Calculated properties

According to r2SCAN meta-GGA, ZnRhNi6 [Fmmm] has a distance between nearest nickel atoms of 2.40 Å and a Rh–Zn nearest-neighbor distance of 2.52 Å.